First-principles data

With r2SCAN, we obtain for the (11-20) surface of CaIn2 (P63/mmc) (7.3 Å film) (remark: doubtful: the cells may differ in a second way, such as a distortion that only some of them made, so their differences needn't come from the stated change) a density of electronic states g(E) within roughly 0.2 eV on either side of the Fermi level of 0.476 states/eV per atom.
With PET-OMAD-S (machine-learned potential), we obtain for a neutral native Ga interstitial in In₃Ga₂AlAs₆ (Pm, #6) (24-atom cell, from the pure elements) a formation energy of 1.75 eV.
With r2SCAN+rVV10, we obtain for neutral Pt on the La site in La₂NiPtO₆ (C2/m, #12) (30-atom cell, from the pure elements) (remark: not the ground state; doubtful: it includes the strain energy of another functional's geometry) a formation energy of 10.25 eV.
With HSE06, we obtain for InGa3V4O16 (C2) an enthalpy of mixing ΔH_mix from the P2/c end members InVO₄ and GaVO₄ of 12.54 meV/atom.
Calculations on the (001) facet of roterbärite (CuPdBiSe₃) (13.3 Å film) with r2SCAN yield an EA of 4.57 eV.
With vdW-DF2, we obtain for Mg₄Pt₂PdAg (R3̄m, #166) a density of electronic states g(E) within roughly 0.2 eV on either side of the Fermi level of 0.330 states/eV per atom.
With PBEsol, we obtain for a neutral interstitial N atom in TiIr₂In (P4/mmm, #123) (32-atom cell, from the pure elements) a formation energy of -0.34 eV.
Calculations on the (010) SrCF surface (C2/m, #12) (6.1 Å film) with HSEsol yield an EA of 0.84 eV.
With rev-vdW-DF2, we obtain for Ti₃TaAl₂C₂ (P3m1, #156) a density of electronic states g(E) within roughly 0.4 eV on either side of the Fermi level of 0.380 states/eV per atom.
With HISS, we obtain for the neutral Cl vacancy in a sheet of ZrBrCl (36-atom cell) a calculated largest spacing between adjacent energy levels near the Fermi level of 0.875 eV, a calculated highest occupied to lowest unoccupied eigenvalue gap of 0.875 eV, a cell spin magnetic moment of 1 μ_B and a highest spin magnetic moment among all atomic sites of 0.530 μ_B.
Calculations on a freestanding sheet of PtInF₆ (C2/m, #12) (2 layers) with PBEsol (remark: doubtful: the average over energy may be far from the value at the Fermi level itself, and can even change the other way) yield a density of electronic states g(E) within roughly 0.2 eV on either side of the Fermi level of 0.632 states/eV per atom.
Calculations on La5ZrZn6Sn6 (P-31m) (middle pair) with MACE-MPA-0 (machine-learned potential) yield a pair interaction energy (negative = attractive) of -0.190 eV.